| Formula | Symmetry | Case | Functional | Result |
|---|---|---|---|---|
| C54 titanium disilicide | Fddd | point defect Hf_Ti, 1 in every 12 substituted | PBEsol | cell parameter a 4.783 Å; b-axis lattice constant 8.211 Å; c lattice constant 8.535 Å; average of the 10 shortest interatomic distances from the doping site 2.715 Å; atomic volume change ΔΩ/Ω_0 1.287 % |
| GaAlTe2 | - | Si substituting for Ga in a sheet, under -0.8% of biaxial strain in its plane, 1 in 9 | PBEsol | cell parameter a 4.014 Å; thickness d from the bottommost to the topmost atom 5.148 Å; average of the 4 shortest interatomic distances from the doping site 2.553 Å; relative change in area per atom 0.000 % |
| tetragonal In4CuAg | I422 | - | PBE | cell parameter a 6.870 Å; c lattice constant 5.571 Å; ρ 7.966 g cm⁻³; mean nearest-neighbour distance 2.887 Å; shortest interatomic distance 2.785 Å |
| tetragonal Al2InScN4 | I-4 | - | PBEsol | cell parameter a 4.685 Å; c lattice constant 9.069 Å |